Calculated properties

Compound; Space group; Case; Method; Result
cubic Cu4NiZr; No. 216; -; v2-sregTM; DOS within ~0.4 eV of E_F 0.486 states/eV per atom
monoclinic Ag2BaSiSTe3; No. 8; -; HSE06; "calculated maximum gap around the Fermi energy 1.583 eV; calculated energy of the lowest unoccupied state relative to the highest occupied state 1.583 eV"
L10 CoPt; P4/mmm; -; PBEsol+DMFT; "highest long-lived on-site d-electron moment in the paramagnetic (PM) phase 1.415 μB; maximum equal-time d-shell moment 1.851 μB"
rhombohedral Bi6AuPd(11-20) surface; No. 148; 3.5 Å slab; r2SCAN; "mean nearest-neighbour (NN) spacing 2.785 angstrom; extent of the slab's atomic coordinates along the surface normal 2.475 angstrom; shortest interatomic distance d_min 2.700 angstrom"